Calculated properties

When Ta4FeP (space group P4/mcc) is calculated with PBEsol+DMFT, the largest lasting moment of a d shell in the paramagnet is 0.200 μB, the largest instantaneous moment of a d shell is 1.731 μB and the mass enhancement of the quasiparticles is 1.080.

We ran PBEsol+DMFT on trigonal Hf2SnV2S10 (space group P-3m1) (on the lattice of Hf2SnV2Se10) and found that its largest lasting moment of a d shell in the paramagnet is 1.161 μB, its largest instantaneous moment of a d shell is 1.964 μB and its mass enhancement of the quasiparticles is 2.189.

When orthorhombic V2NiRh (space group Cmcm) is calculated with PBEsol+DMFT, the largest lasting moment of a d shell in the paramagnet is 0.445 μB, the largest instantaneous moment of a d shell is 1.934 μB and the mass enhancement of the quasiparticles is 1.464.

When orthorhombic LaRuMnSi2 (space group F222) is calculated with PBEsol+DMFT, the largest lasting moment of a d shell in the paramagnet is 2.838 μB and the largest instantaneous moment of a d shell is 3.174 μB.

We ran PBEsol+DMFT on orthorhombic VAu2 (space group Cmcm) (-1.5% biaxial strain in the (001) plane) and found that its largest lasting moment of a d shell in the paramagnet is 2.140 μB and its largest instantaneous moment of a d shell is 2.690 μB.

When FeCo5Ga4 (space group P4/mmm) (-0.8% biaxial strain in the (100) plane) is calculated with PBEsol+DMFT, the largest lasting moment of a d shell in the paramagnet is 2.509 μB and the largest instantaneous moment of a d shell is 2.734 μB.

When Ru2Te3 (space group R-3) is calculated with PBEsol+DMFT, the largest lasting moment of a d shell in the paramagnet is 0.113 μB, the largest instantaneous moment of a d shell is 1.422 μB and the mass enhancement of the quasiparticles is 1.122.

When monoclinic Mn2Al3Ga3 (space group P2/m) is calculated with PBEsol+DMFT, the largest lasting moment of a d shell in the paramagnet is 1.800 μB and the largest instantaneous moment of a d shell is 2.475 μB.

We ran PBEsol+DMFT on cubic RhCo3C (space group Pm-3m) and found that its largest lasting moment of a d shell in the paramagnet is 0.514 μB, its largest instantaneous moment of a d shell is 1.552 μB and its mass enhancement of the quasiparticles is 1.845.

When rhombohedral Co2Pt3Ni2 (space group R3m) is calculated with PBEsol+DMFT, the largest lasting moment of a d shell in the paramagnet is 1.473 μB, the largest instantaneous moment of a d shell is 1.851 μB and the mass enhancement of the quasiparticles is 3.112.

When orthorhombic WCo5 (space group Cmmm) is calculated with PBEsol+DMFT, the largest lasting moment of a d shell in the paramagnet is 0.383 μB, the largest instantaneous moment of a d shell is 1.500 μB and the mass enhancement of the quasiparticles is 1.639.

When MnPSiO (space group Pmc21) is calculated with PBEsol+DMFT, the largest lasting moment of a d shell in the paramagnet is 3.698 μB and the largest instantaneous moment of a d shell is 3.788 μB.

We ran PBEsol+DMFT on CaCoGe (space group C2/m) (at 6 GPa) and found that its largest lasting moment of a d shell in the paramagnet is 0.286 μB, its largest instantaneous moment of a d shell is 1.351 μB and its mass enhancement of the quasiparticles is 1.498.

We ran PBEsol+DMFT on AgMnZnAsTe4 (space group I-4) (on the lattice of AgLiMnAsTe4) and found that its largest lasting moment of a d shell in the paramagnet is 4.788 μB and its largest instantaneous moment of a d shell is 4.811 μB.

When monoclinic NiVO4 (space group P2/c) (at 6 GPa) is calculated with PBEsol+DMFT, the largest lasting moment of a d shell in the paramagnet is 0.804 μB, the largest instantaneous moment of a d shell is 1.399 μB and the mass enhancement of the quasiparticles is 2.763.

We ran PBEsol+DMFT on Cr4CP3 (space group C2) (at 8 GPa) and found that its largest lasting moment of a d shell in the paramagnet is 0.238 μB, its largest instantaneous moment of a d shell is 1.904 μB and its mass enhancement of the quasiparticles is 1.260.

We ran PBEsol+DMFT on full-Heusler ZrCo2Ga and found that its largest lasting moment of a d shell in the paramagnet is 0.392 μB, its largest instantaneous moment of a d shell is 1.440 μB and its mass enhancement of the quasiparticles is 1.750.

When hexagonal Ni3Au (space group P6_3/mmc) is calculated with PBEsol+DMFT, the largest lasting moment of a d shell in the paramagnet is 0.417 μB, the largest instantaneous moment of a d shell is 1.032 μB and the mass enhancement of the quasiparticles is 2.786.

When tetragonal Pb2VO4 (space group I4/mmm) is calculated with PBEsol+DMFT, the largest lasting moment of a d shell in the paramagnet is 0.715 μB, the largest instantaneous moment of a d shell is 1.594 μB and the mass enhancement of the quasiparticles is 2.138.

We ran PBEsol+DMFT on trigonal Ti2SeS (space group P-3m1) and found that its largest lasting moment of a d shell in the paramagnet is 0.313 μB, its largest instantaneous moment of a d shell is 1.651 μB and its mass enhancement of the quasiparticles is 1.346.

When orthorhombic AuCu2GaS4 (space group Ama2) is calculated with PBEsol+DMFT, the largest lasting moment of a d shell in the paramagnet is 0.017 μB, the largest instantaneous moment of a d shell is 0.404 μB and the mass enhancement of the quasiparticles is 1.006.

When triple perovskite Ba3CoNb2O9 (+6.75% shear strain between [0001] and [11-20]) is calculated with PBEsol+DMFT, the largest lasting moment of a d shell in the paramagnet is 2.836 μB and the largest instantaneous moment of a d shell is 2.874 μB.

We ran PBEsol+DMFT on CaMo2O4 (space group I41/amd) and found that its largest lasting moment of a d shell in the paramagnet is 1.316 μB and its largest instantaneous moment of a d shell is 1.985 μB.

We ran PBEsol+DMFT on rhombohedral Fe4ZnGa3 (space group R-3m) (-2.4% uniaxial strain along [1-100]) and found that its largest lasting moment of a d shell in the paramagnet is 1.038 μB, its largest instantaneous moment of a d shell is 1.930 μB and its mass enhancement of the quasiparticles is 2.198.